{"compound": "Hf2ZrCN2", "space_group": "I4/mmm", "system": "Mo_Zr, site fraction 1/5", "method": "MACE-MPA-0 (machine-learned potential)", "substitution energy E_sub [eV]": 1.98}
{"compound": "Ba3Al2Si2(010) surface", "space_group": "Immm", "system": "film 10.2 angstroms in thickness", "method": "GGA-PBE", "vacuum work function [eV]": 2.74}
{"compound": "In3AlGa2S3Se3", "space_group": "Cm", "system": "sheet, 3 layers", "method": "PET-MAD-S 1.6+D3(BJ) (machine-learned potential)", "cleavage energy [J/m^2]": 0.31}
{"compound": "wurtzite boron nitride", "system": "Zn atom occupying a B lattice site, 1 in 18", "method": "GGA-PBEsol", "lattice parameter along the a axis [Å]": 2.576, "cell parameter along the c axis [Å]": 4.275, "average nearest-neighbor distance at the 4-coordinate dopant site [Å]": 1.832, "atomic volume change ΔΩ/Ω0 [%]": 4.362}